Computed values

At the hybrid DFT (HSE06) level, a vacancy of O next to a vacancy of O in α-quartz GeO2 in P3121 shows a metastable transition level above valence band (+1/0) of 2.15 eV and a metastable transition level below conduction band (+1/0) of 3.40 eV.